DFT results

ScBi2S4I (P4/mmm); DFT (LDA); computed bandgap energy: 0.00 eV
Cu2NiF5 (C2/c); PBE+U; magnetic moment per atom: 0.38 μB/atom
Ga6AsN5 (P31m), -0.8% biaxial strain parallel to (0001); DFT-PBE; unit cell dimension a: 5.769 Å; lattice constant c: 5.479 Å; density: 5.922 g/cm³; average distance from each atom to its closest neighbor: 2.010 Å; shortest N nearest-neighbour distance: 1.947 Å; first-shell N bond distance (max.): 2.052 Å
Co2Ni3Cu3 (P4mm), +2% biaxial strain parallel to (110); EAM (force field); volume per atom: 11.5 Å³/atom
HfVO4 (P21), +2% biaxial strain in the (010) plane; DFT-PBE; first-shell V bond distance (max.): 2.170 Å; lattice strain Δd/d_0 of the (010) planes: -2.034 %
BiNbSe4, atomically thin sheet, in-plane uniaxial ε = -1.5%, ⊥ shortest lattice translation; DFT (LDA); in-plane transverse strain: 0.762 %
SiNbN2 (I41/amd); DFT-PBE; volume per atom: 10.0 Å³/atom
B2AsSb (R3m); DFT (LDA); formation energy per atom: 0.22 eV atom⁻¹
In4P3As (Amm2); SevenNet-l3i5 (machine-learned potential) (remark: without LO-TO splitting); highest phonon wavenumber at q = 0 (without LO–TO splitting): 322 cm-1
PtNi3Ge4 (Pm), +4.5% (001) biaxial strain, out-of-plane dimension fixed; vdW-DF-cx; computed bandgap energy: 0.00 eV
layered antiperovskite Na4OI2; DFT-r2SCAN; computed bandgap energy: 3.04 eV
c-boron nitride, +1% biaxial strain parallel to (001); DFT-PBE; energy difference ΔE with respect to the unstrained lattice: 3.112 meV/atom; mean in-plane normal stress in the tension-positive convention: 8.438 GPa
Ti2RuAl3 (I-4m2), -1.2% biaxial strain in the (001) plane; DFT-PBE; density of electronic states g(E) within roughly 0.4 eV on either side of the Fermi level: 0.536 states/eV per atom; energy difference ΔE with respect to the unstrained lattice: 2.542 meV/atom; mean in-plane normal stress in the tension-positive convention: -2.217 GPa
YLuAl2O6 (P-3m1); DFT-PBE; directionally averaged hole effective mass (harmonic mean): 1.204 m_e
EuAu2Al10 (Cmcm); PBE+U; volume per atom: 18.2 Å³/atom
Si2Al3 (Immm); DFT (LDA); volume per atom: 15.0 Å³/atom
CdHg5Te6 (Pm); DFT-PBE (remark: without LO-TO splitting); highest phonon wavenumber at q = 0 (without LO–TO splitting): 136 cm-1
Ca4BiAs (I4mm); PET-OMAD-S (machine-learned potential); volume per atom: 29.2 Å³/atom
GeSnO3 (Amm2); DFT-PBEsol (remark: doubtful: it includes the strain energy of another functional's geometry); formation energy per atom: -1.31 eV atom⁻¹
Pb2BiPO6 (P4/mmm); DFT-r2SCAN; DOS(E_F): 0.144 states/eV per atom
ErTlSeTe (R3m); HSEsol; computed bandgap energy: 0.00 eV
HfZrTiN3 (P3m1), -1.5% biaxial strain parallel to (0001); vdW-DF2 (remark: doubtful: the k-mesh, or the interpolation on it, may be too coarse); density of electronic states g(E) within roughly 0.2 eV on either side of the Fermi level: 0.341 states/eV per atom
InScO3 (R3c); DFT (LDA) (remark: without LO-TO splitting); highest phonon wavenumber at q = 0 (without LO–TO splitting): 645 cm-1
caesium hexafluoronickelate(IV) (Fm-3m); DFT-PBEsol; formation energy per atom: -2.41 eV atom⁻¹